Calculated properties

When a Ga atom (neighbours O at 1.84, 1.84 and 1.94 Å; H at 1.54 Å; nearest metal Ga at 2.92 Å; 1.54 Å from the defect) at an O vacancy with one H 3.0 Å away (charge -1; as H on metal; the missing O was bonded to 3 Ga; the metals nearest to the vacant site are Ga at 1.5 Å, Ga at 1.8 Å, Ga at 2.3 Å, Ga at 3.2 Å and Ga at 3.5 Å) in amorphous Ga2O3 is calculated with HSE06 ΔSCF on r2SCAN geometries (remark: not checked against measurements; a learned potential made the glass; metals trap two of the electrons; without the cell's charged background, about 0.2 eV higher per unit of positive charge), the Ga 2p chemical shift in binding energy, referenced to the average of all Ga sites in the defect-free film is -0.86 eV.
We ran transition-state theory on r2SCAN+rVV10 on an In monomer on Ag(100) (remark: this method missed its lab check on barriers) and found that its jump rate per path along the easiest diffusion direction at 25 °C is 4.3e+06 s⁻¹, its jump rate per path along the easiest diffusion direction at 100 °C is 6.1e+07 s⁻¹, its jump rate per path along the easiest diffusion direction at 250 °C is 1.2e+09 s⁻¹ and its jump rate per path along the easiest diffusion direction at 400 °C is 6.6e+09 s⁻¹.
We ran optB88-vdW//rev-vdW-DF2 on MoH2Cp2 adsorbed on Mo(321) precovered with 10.8 H per nm² (1.67 nm² cell) (remark: the same calculation in rev-vdW-DF2 missed its lab check on clean surfaces; an adsorbate's ring lies on the surface, and has nearly left its metal; it may split as it lands) and found that its change in adsorption energy relative to the clean surface (positive = weaker binding) is 1.66 eV.
We ran r2SCAN+rVV10 on a 2-atom Mn cluster on bare CoSi₂(111), ending in a Si-Co-Si trilayer (putative global minimum, unreacted with the surface) (remark: this method missed its lab check) and found that its energy gain per atom on clustering of isolated adatoms (positive if clustering is favourable) is -0.74 eV, its energy required to detach a single atom from the cluster onto the bare surface as an isolated adatom is -1.47 eV and its E_b/n relative to isolated gas-phase atoms (positive = bound) is 3.82 eV.
We ran LAK on r2SCAN geometries on an O atom (bonded to 3 In and 1 Zn; 2.89 Å from the defect) at an O vacancy with one H 2.5 Å away (charge -1; as H on metal; the missing O was bonded to 1 In and 3 Zn; the metals nearest to the vacant site are Zn at 1.5 Å, Zn at 1.7 Å, In at 2.1 Å, Zn at 2.1 Å and Zn at 3.1 Å) in amorphous In-Zn oxide (In:Zn = 1:3) (remark: such values missed their lab check; a learned potential made the glass; it may ionize in a larger cell; metals trap two of the electrons, and in HSE06 such forms are almost never as stable as charge +1) and found that its NQCC C_Q for ¹⁷O is -2.65 MHz.
We ran rev-vdW-DF2 on r2SCAN+rVV10 geometries on the reaction Ge-Ge + HCl → Ge-Cl + H-Ge of one molecule with one Ge-Ge bond in amorphous-phase GeSe (reacting bond 2.58 Å long, chosen for a low transition-state energy, attacked atom Ge bonded to 3 Se and 1 Ge, leaving atom Ge bonded to 1 Se and 2 Ge, angles 93° and 97° to the bond) (remark: the same calculation in r2SCAN+rVV10 missed its lab check on reaction energies; a learned potential made the glass; the attacked bond doesn't fully break) and found that its Δ_rE relative to the infinitely separated molecule and glass, negative if exoergic is 0.44 eV.
When V_O near the m-HfO₂(001)/a-SiO₂ interface (z = 0.8 Å into m-HfO₂, with z = 0 at interface 2) is calculated with HSE (remark: one site in one model; this method missed its lab check), the trap energy above the monoclinic HfO₂ valence band, 0/-1 transition is 5.42 eV.
We ran r2SCAN+rVV10 on r2SCAN geometries on densified a-SiO₂ with one extra La atom (q = +3, midgap Fermi level, mean over the most stable site in each supercell) (remark: not checked against measurements; the glass is a bond-switching model) and found that its formation energy in the La-rich limit (bulk La reference) is -1.09 eV and its solution energy (atomic La reference) is -5.30 eV.
When decohesion at a (100) layer of hafnium atoms substituting for copper in copper (Fm-3m, cubic) (1 Hf per 4 primitive in-plane unit cells (planar density 3.92 × 10¹⁴ cm⁻²), electrically neutral cell, fracture plane between layers initially 1.79 Å apart) is calculated with r²SCAN (remark: this method missed its lab check), the relaxed ΔW_sep per Hf atom (bulk-to-surface E_seg, negative if embrittling) is -0.07 eV and the relative change in relaxed cleavage energy compared with the pristine crystal is -1.3 %.
We ran r2SCAN ΔSCF on r2SCAN+rVV10 geometries on an O atom (in C5H7NiO2; bonded to C and Ni; one of 2 alike) of the adsorbed product of the step O-H* + Ni(acac)2 → O-Ni(acac)* + Hacac on α-cristobalite SiO₂(101) slab with single (Q3) silanols at a coverage of 4.9 nm⁻² (θ = 0.61 nm⁻²) (remark: not checked against measurements; the product may have lower forms) and found that its core-level O 1s binding-energy shift (relative to O bonded to C and Ni in gaseous Ni(acac)2) is 0.47 eV, its initial-state part of the O 1s shift (relative to O bonded to C and Ni in gaseous Ni(acac)2) is 0.77 eV and its final-state (screening) part of the O 1s shift (relative to O bonded to C and Ni in gaseous Ni(acac)2) is -0.30 eV.
We ran RPBE//r2SCAN+rVV10 on the reaction HBr(g) → Br(surface) + 1/2 H2(g) on Br-covered Nb(110) at a coverage of 1.1 Br atoms/nm², starting from the clean surface (cell area 0.92 nm²) (remark: r2SCAN+rVV10 missed its lab check) and found that its ΔE_r averaged over coverage from 0 to this value is -2.25 eV.
We ran PW6B95-D3(BJ)//ωB97X-D3(BJ) on the homogeneous gas reaction in which IrF₆ and In(CH₃)₃ swap ligands to yield Ir(CH₃)F₅ and In(CH₃)₂F (remark: not checked against measurements; DFT didn't confirm the whole path; strong spin-orbit coupling is left out) and found that its transition-state enthalpy at 298 K relative to the separated reactants, quartet path, step 2 of 2 is -116.0 kJ/mol.
When the etch step *Zn + *SH + HBr(g) → *Zn-Br + H2S(g) (HBr turning SH into H2S; once the site has reacted with 1 HBr) on zinc-blende-structure ZnS(110), clean (cell area 1.22 nm²) is calculated with transition-state theory on ωB97M-V//r2SCAN+rVV10 (remark: not checked against measurements; a higher saddle may lie on the way; a lower path may exist; the barrier may be largely the molecule's release from another site; the saddle may be that of another motion), the log10 of the reaction rate per free site (s⁻¹) from the gas at 1 Torr and 25 °C is -2.8, the log10 of the reaction rate per free site (s⁻¹) from the gas at 1 Torr and 250 °C is -0.2, the log10 of the reaction rate per free site (s⁻¹) from the gas at 1 Torr and 600 °C is 1.2, the log10 k (k in s⁻¹) at 25 °C, starting from the adsorbed state is -0.1, the log10 k (k in s⁻¹) at 250 °C, starting from the adsorbed state is 5.8 and the log10 k (k in s⁻¹) at 600 °C, starting from the adsorbed state is 8.9.
We ran rev-vdW-DF2//r2SCAN+rVV10 on the reaction SiH4(g) → SiH3* + H* (dissociative adsorption; SiH3 goes to the Sb atom and H to the Al atom) at two bonded surface atoms (bare Al and bare Sb) on bare AlSb(110) (surface supercell of 1.61 nm²) (remark: not checked against measurements) and found that its reactant adsorption energy (negative if bound) is -0.34 eV and its E_rxn (product vs. separated reactants) is -0.51 eV.
We ran ωB97M-V//ωB97X-D3(BJ) on gaseous MgCp(SiMe3) (name: (cyclopentadienyl)(trimethylsilyl)magnesium) (remark: the ion is at best metastable) and found that its Mg(3s) character of the attached electron's orbital at the anion's equilibrium geometry is 40 %, its Si(3p) character of the attached electron's orbital at the anion's equilibrium geometry is 8 %, its Si(3s) character of the attached electron's orbital at the anion's equilibrium geometry is 7 %, its C(2p) character of the attached electron's orbital at the anion's equilibrium geometry is 5 %, its weight of the relaxed anion's excess-electron orbital outside the span of the occupied free-atom shells is 38 % and its root-mean-square (RMS) radius of the orbital occupied by the extra electron in the geometry-optimized anion is 3.1 Å.
We ran r²SCAN on an In atom (bonded to 6 O; 3.97 Å from the defect) at an O vacancy (charge +2; the missing O was bonded to 2 In and 2 Ga; nearest metals In at 2.1 Å, Ga at 2.2 Å, In at 2.2 Å, Ga at 2.5 Å and Ga at 3.7 Å) in amorphous In-Ga oxide (In:Ga = 2:1) (remark: not checked against measurements; a learned potential made the glass; without the cell's charged background, about 0.2 eV higher per unit of positive charge; with the core hole its sign may differ) and found that its initial-state In 1s core-level binding energy shift relative to the In average in the defect-free film is -0.20 eV and its ΔE_B(In 1s, initial state) with respect to the same site in the defect-free cell is 0.01 eV.
When a surface Si atom (bonded to 3 Si, and to Br of the adsorbate; 0.1 Å below the adsorbate-free surface's top heavy atom) beside reacted Br2 (split into 2 × Br (on Si)) on H-terminated Si(111) (one H per top-layer Si atom) (θ = 0.87 nm⁻²) is calculated with r2SCAN ΔSCF on r2SCAN+rVV10 geometries (remark: its lab check passed, but had no case like this; other products may be lower), the Si 2p3/2 BE (vs. E_vac of the adsorbate-free surface, one-point calibration to experiment) is 104.73 eV, the Si 2p3/2 CLS relative to the substrate component is 0.74 eV, the initial-state contribution to the substrate-referenced silicon 2p3/2 binding-energy shift is 0.56 eV and the final-state contribution to the Si 2p3/2 core-level shift relative to the substrate peak is 0.18 eV.
When RuCl₄ on NH-precovered Ru(0001) (7.9 NH/nm²) (A = 1.02 nm²) is calculated with RPBE//rev-vdW-DF2 (remark: the same calculation in rev-vdW-DF2 missed its lab check on clean surfaces; it may split as it lands), the change in adsorption energy relative to the clean surface (positive = weaker binding) is 1.86 eV.
We ran LAK on r2SCAN geometries on a Ga atom (with a share of the trapped electrons; neighbours O at 1.91, 1.91 and 1.92 Å; nearest metal Zn at 2.48 Å; 1.78 Å from the defect) at an O vacancy holding one H (charge -1; as H on metal; the missing O was bonded to 2 Ga and 2 Zn; nearest metals Zn at 1.6 Å, Ga at 1.8 Å, Ga at 2.1 Å, Zn at 2.2 Å and Ga at 3.2 Å) in a-GaZnO (Ga:Zn = 5:1) (remark: such values missed their lab check; a learned potential made the glass; metals trap two of the electrons) and found that its ⁷¹Ga C_Q is -25.4 MHz and its electric-field-gradient (EFG) asymmetry η is 0.78.
We ran r²SCAN on N_O–Sc_Hf in HZO (Pc, monoclinic) (ordered phase of the alloy, minimum-energy defect configuration at each q) (remark: not checked against measurements) and found that its Ω_rel for q = +2 with E_F at the valence-band maximum is 4.1 Å³, its V_rel (q = +2, E_F = CBM) is 8.2 Å³, its strain derivative of the defect formation energy, dE_f/dε, for biaxial tension in the (001) plane, q = +2, E_F at the VBM is -81 meV/% and its ∂E_form/∂ε for [100] uniaxial loading with free lateral relaxation, tensile strain positive, charge +2, Fermi energy at the VBM is -3 meV/%.
When a Ga atom (bonded to 4 O; 3.68 Å from the defect) at an O vacancy holding one H (charge +1; as H on metal; the missing O was bonded to 2 Ga and 1 Zn; nearest metals Ga at 1.7 Å, Zn at 3.0 Å, Ga at 3.0 Å, Ga at 3.2 Å and Ga at 3.5 Å) in a-GaZnO (Ga:Zn = 2:1) is calculated with HSE06 on r2SCAN geometries (remark: such values missed their lab check; a learned potential made the glass; includes a lasting rearrangement of the glass), the ⁷¹Ga C_Q is -16.3 MHz.
We ran transition-state theory with Eckart tunneling on ωB97M-V//ωB97X-D3(BJ) on the gas-phase protolysis Mo(CH2CHCH2)Cp(CO)2 + CH3CH(CH3)OH → Mo(CH3CH(CH3)O)Cp(CO)2 + CH3CHCH2 (remark: this method missed its lab check on rates) and found that its base-10 logarithm of the high-pressure-limit probability of reaction per collision at 100 °C is -18.9, its base-10 logarithm of the high-pressure-limit probability of reaction per collision at 200 °C is -16.3, its base-10 logarithm of the high-pressure-limit probability of reaction per collision at 300 °C is -14.6 and its base-10 logarithm of the high-pressure-limit probability of reaction per collision at 400 °C is -13.4.
When wurtzite Zn₀.₆₇Mg₀.₃₃O with zirconium substituted on 4.17% of cation sites and a compensating cation-vacancy concentration of 4.17% of cation sites (σ = 0, Zn₂₈Mg₁₆Zr₂O₄₈ SQS (one configuration), homogeneous P reversal, wurtzite → h-BN-like → inverted wurtzite) is calculated with r2SCAN+rVV10 (remark: this method missed its lab check; real films switch at far lower fields), the intrinsic switching field from the maximum slope of the energy path, forward is 4.7 MV/cm and the ideal coercive field from the steepest point of the switching energy profile, backward is 5.6 MV/cm.
We ran HSE06 ΔSCF on r2SCAN+rVV10 geometries on a Cl atom (bonded to Mo) of intact adsorbed MoO2Cl2 on aminated (001)-oriented monoclinic HfO₂ with surface densities of 3.8 nm⁻² for bridging NH₂ and 3.8 nm⁻² for bridging OH (θ = 0.95 nm⁻²) (remark: not checked against measurements; the surface is metastable, as it has a lower form) and found that its Cl 2p3/2 core-electron binding energy shift (ΔCEBE) relative to Cl bound to Mo in an isolated MoO₂Cl₂ molecule is -3.13 eV.
We ran rev-vdW-DF2 on the reaction Ir(C2H4)2(Cp)* → Ir(cyclo[CCHCHCHCH])(C2H4)2* + H* on Si-terminated IrSi(011) (axes b < a < c) (remark: the barrier may be far too high, as the path may not begin at the reactant's lowest pose) and found that its E_ZPE(TS) − E_ZPE(IS) is -0.15 eV.
When an In atom (neighbours O at 2.08, 2.08, 2.15, 2.23 and 2.25 Å; nearest metal Ga at 2.91 Å; 2.35 Å from the defect) at an O vacancy (charge +2; the missing O was bonded to 2 In and 1 Zn; nearest metals In at 2.3 Å, In at 2.5 Å, Zn at 2.8 Å, Ga at 2.9 Å and Ga at 3.0 Å) in In-Ga-Zn oxide (amorphous, 2:1:3 metal atomic ratio) is calculated with r²SCAN (remark: such values missed their lab check, which had only other elements; a learned potential made the glass), the C_Q(¹¹⁵In) is -237 MHz and the electric-field-gradient (EFG) asymmetry η is 0.31.
When a gain peak (mostly the scissor of NH2 bonded to Hf and Si) in the infrared difference spectrum (after less before, reacting groups only, field normal to the surface, 20 cm-1 line width) of the step N-H* + HfCl4 → N-HfCl3* + HCl on (10-10) surface of β-Si₃N₄ bearing 4.5 NH₂ and 4.5 NH per square nanometer (simulation cell of 1.3 nm²) is calculated with r2SCAN+rVV10 (remark: not checked against measurements; the product may have lower forms), the IR intensity gain per cell, expressed as a single line of equal peak height is 17 km/mol.
When an In atom (bonded to 5 O at 2.06 to 2.27 Å) in amorphous In-Ga oxide (In:Ga = 3:1) (defect-free, quenched sample 6) is calculated with LAK on r2SCAN geometries (remark: such values missed their lab check, which had only other elements; a learned potential made the glass), the C_Q(¹¹⁵In) is 353 MHz.
We ran HSE on N_O in anatase titania (I4₁/amd, tetragonal) (overall spin moment 2 μB when the defect charge is +3, 1 μB when it is +2, metastable arrangement when it is +2) (remark: one charge is never the lowest (negative U); the host also self-traps holes; such barriers missed their lab check, and real ones can be far lower) and found that its classical hole-capture energy barrier from the crossing of the configuration-coordinate curves, initial charge +2 is 0.11 eV and its Marcus hole-capture barrier, q = +2 is 0.09 eV.
We ran r2SCAN on HSE06 geometries on Sb on Ge's site next to a vacancy of Ge in diamond-cubic Ge (Fd-3m) (at the measured lattice, charge 0, spin 1/2, about Cs symmetry, nucleus: Ge with 3 Ge at 2.47 Å, with the most spin) (remark: the isotropic part lacks core polarization) and found that its isotropic component of the germanium-73 hyperfine tensor is -158 MHz and its ⁷³Ge anisotropic hf coupling A_aniso (A∥ = A_iso + 2A_aniso) is -19.8 MHz.
When silicon diffusion via vacancies in niobium(IV) carbide (Fm-3m, cubic) (substitutional on the Nb site, paired with V_Nb) is calculated with PBEsol on r2SCAN geometries (remark: the same calculation in r2SCAN missed its lab check; the ideal crystal is unstable in this method), the Q at fixed vacancy concentration is 3.87 eV.
When an O vacancy holding one H (charge 0; as H on metal; the missing O was bonded to 1 Ga and 3 Zn; nearest metals Zn at 1.8 Å, Zn at 2.0 Å, Ga at 2.2 Å, Zn at 2.5 Å and Zn at 3.2 Å) in In-Ga-Zn oxide (amorphous, 1:3:6 metal atomic ratio) is calculated with HSE06 on r2SCAN geometries (remark: not checked against measurements; a learned potential made the glass; this form is never the stable one in HSE06), the standard deviation σ of the entire In, Ga and H hyperfine pattern in ESR is 91.4 mT, the root-mean-square width of the entire electron spin resonance spectrum arising from indium, gallium and hydrogen hyperfine interactions (neglecting the nucleus that broadens it most) is 8.7 mT and the participation ratio P of the spin distribution (~150-atom cell, whole cell = 1) is 0.037.